First-principles data

| Formula | Space group | System | Functional | Remark | Result |
|---|---|---|---|---|---|
| V_O–F pair near the orthorhombic Hf₀.₅Zr₀.₅O₂(100)/amorphous SiO₂ heterointerface | - | 3.0 Å into the orthorhombic Hf0.5Zr0.5O2 from interface 1 | HSE06 hybrid DFT | one site in one model | net spin moment (charge state +1) 0.00 μB; length of the F atom's shortest bond, to Zr (charge state +1) 2.182 Å; intrinsic atomic orbital (IAO) charge of the F atom (charge state +1) -0.51 e |
| alpha-aluminium oxide | No. 167 | defect pair of C incorporated on the Al sublattice and La incorporated on the Al sublattice (C(Al)–La(Al)), charge -2, C1 symmetry, atom: the defect's C, with 2 O, 1 Al and 1 La as neighbours | r2SCAN meta-GGA | - | single-atom (Einstein) wavenumber (stiffest axis, with all other atoms held) 858 cm-1; single-atom (Einstein) wavenumber (middle axis, with all other atoms held) 756 cm-1; single-atom (Einstein) wavenumber (softest axis, with all other atoms held) 566 cm-1 |
| gaseous VEt4 | - | name: tetraethylvanadium | ωB97M-V//ωB97X-D3(BJ) | - | change in the cation's energy on relaxing from the neutral's geometry (the cation is rearranged) -1.64 eV; change in the anion's energy on relaxing from the neutral's geometry -0.46 eV |
| a Si dangling bond (backed by one Ge, one O and one Si) near the interface of SiO2 on Si0.5Ge0.5(001) strained to Si | - | 0.7 Å into the Si0.5Ge0.5 from interface 2, total charge 0, reaction: Si• + HF → Si-F + H | LC-ωPBE | one path at one site in one model; the released atom ends up bonded, not free; an end point may not be fully relaxed; more than one step, with one saddle converged; not checked against measurements | energy of the transition state relative to the neutral dangling bond alone and HF in the gas 0.94 eV |
| hydroxylated monoclinic ZrO2(001), with 7.5 bridging OH per nm², after adsorbing 5.6 HCl per nm² | - | 1.07 nm² cell | r²SCAN+rVV10 | a rebuilt layer, which a real surface needn't reach | number of broken back bonds in the cell 4 |
| rhombohedral barium titanium oxide | - | Sc incorporated on the Ti sublattice (Sc(Ti)) | r2SCAN meta-GGA | - | distance from the Sc atom to its nearest neighbour, O (charge +1) 2.03 Å; displacement of the Sc atom from the lattice site (charge +1) 0.20 Å; distance from the Sc atom to its nearest neighbour, O (charge 0) 2.08 Å; displacement of the Sc atom from the lattice site (charge 0) 0.10 Å |
| the aqueous cleavage of the In-N bond of In(OH)F(H2O)-NHIn(OH)2(H2O) (a cluster model of InN) by H2O2 (keeping its O-O bond) | - | 3 further explicit waters, etchant at 1 mol/L, a path on which the metal first binds the new group | PBE0-D3(BJ)/SMD//B3LYP-D4 | this method missed its lab check; the metal has fewer neighbors than in many solids, so may react far more easily than its film; the metal may hold too few waters; ωB97M-V's barriers on metals are below measured ones; forms with a further bridge, which can be much lower, were left out | Gibbs energy barrier at 25 °C (largest rise from the reactants or any minimum reached first, even off the path) 61.5 kJ/mol; log10 of the Eyring rate per bond in s⁻¹ (25 °C, 1 mol/L of etchant) 2.0 |
| the reaction Ni(iPr-amd)2* → Ni(iPr-amd)* + iPr-amd* on Ni/Si-terminated NiSi(111) precovered with 3.9 Cl per nm² | - | 1.54 nm² cell, iPr-amd: N,N'-diisopropylacetamidinate | r²SCAN+rVV10//rev-vdW-DF2 | the same calculation in rev-vdW-DF2 missed its lab check on clean surfaces' barriers; the saddle has no imaginary mode on a rigid slab; the layer rearranges into a higher form than its reference, and a lower one may exist; the search may have missed a lower arrangement of the layer | energy of the transition state relative to the gas-phase reactant -2.06 eV |
| amorphous In-Ga-Zn-O (In:Ga:Zn = 3:2:1) | - | Zn atom (bonded to 4 O; to 5 O without the defect; 2.50 Å from the defect) at an O vacancy with one H 2.3 Å away (charge -1; as H on metal; the missing O was bonded to 2 In and 2 Ga; the metals nearest to the vacant site are In at 1.8 Å, Ga at 2.2 Å, In at 2.4 Å, Ga at 2.4 Å and In at 2.8 Å) | HSE06 on r²SCAN geometries | such values missed their lab check; a learned potential made the glass; metals trap two of the electrons, and in HSE06 such forms are almost never as stable as charge +1 | quadrupole coupling C_Q of ⁶⁷Zn 19.4 MHz |
| ferroelectric orthorhombic hafnium dioxide | - | defect pair of Al incorporated on the Hf sublattice and Al incorporated on the Hf sublattice (Al(Hf)–Al(Hf)), charge -1, spin 1/2, about C1 symmetry, nucleus: Hf with 7 O at 2.05 to 2.33 Å, 3.48 Å from the atom with the most spin | DD-PBE0 on HSE06 geometries | this charge is never the stable one; the electron may be partly the host's own; the isotropic part lacks core polarization | isotropic ¹⁷⁷Hf hyperfine coupling a -5.17 MHz; axial ¹⁷⁷Hf hyperfine coupling b (A∥ = a + 2b) 0.27 MHz |
| β-gallia | - | defect pair of Ti incorporated on the Ga sublattice and Zn incorporated on the Ga sublattice (Ti(Ga)–Zn(Ga)), charge +1, spin 1/2, on the Ga site with 4 O at a mean 1.84 Å and the Ga site with 6 O at a mean 2.00 Å, about C1 symmetry, nucleus: O with 3 Ga at 1.87 to 2.01 Å, 2.43 Å from the atom with the most spin | HSE06 hybrid DFT | - | isotropic ¹⁷O hyperfine coupling a -47.6 MHz; axial ¹⁷O hyperfine coupling b (A∥ = a + 2b) -36.9 MHz; quadrupole coupling eQVzz/h of ¹⁷O 1.49 MHz; field-gradient asymmetry η 0.05; net spin on the atom (in its Voronoi cell) 0.217 electrons; net s spin on the atom (in its PAW sphere) 0.007 electrons |
| α-As2Te3 | C2/m | Sr on As's site, on the 4i site with 6 Te neighbours at a mean 2.87 Å | r²SCAN+rVV10 | this charge state isn't settled | distance from the Sr atom to its nearest neighbour, Te (charge +1) 3.23 Å; displacement of the Sr atom from the lattice site (charge +1) 0.79 Å; distance from the Sr atom to its nearest neighbour, Te (charge -1) 3.15 Å; displacement of the Sr atom from the lattice site (charge -1) 0.20 Å |